Q: What does r2SCAN give for BiMgRb (P4/nmm) (elements: metals)?
A: The lowest formation energy of an A$_B$ + B$_A$ antisite defect pair is 3.15 eV.